DFT results

When K2TeF6 (P-3) is calculated with HSE06 hybrid DFT, the computed Eg^dir is 4.85 eV.
We ran HSE06 hybrid DFT on stannite CuMn2InSe4 and found that its computed Eg^dir is 1.90 eV.
We ran HSE06 hybrid DFT on Cs2RbLuF6 (Fm-3m) and found that its computed Eg^dir is 8.22 eV.
We ran HSE06 hybrid DFT on Ba(N3)2 (C2/m) and found that its computed Eg^dir is 4.64 eV, its mass per unit volume is 2.88 g/cc and its signed distance to the hull of all other phases (positive above) is 118 meV atom⁻¹. Measurements on Ba(N3)2 (P21/m) find a density of 3.22 g/cm³.